{"compound": "Sc₄CSb₂ (001)", "space_group": "I4/mmm", "method": "r²SCAN", "surface energy [J/m2]": 0.59}
{"compound": "Y2GeO5", "space_group": "C2/c", "system": "(11-1) surface", "method": "r²SCAN", "surface energy [J/m2]": 1.19}
{"compound": "BaZrN₂", "space_group": "P4/nmm", "method": "a model fitted to full electron-phonon transport (PBEsol, on bands fitted to HSE06's)", "best power factor with electrons, as a mean over directions, by a model fitted to full matrix elements [μW/(cm K²)]": 7.2}
{"compound": "TaVCo₄ (210)", "space_group": "F-43m", "method": "r²SCAN", "surface energy [J/m2]": 2.86}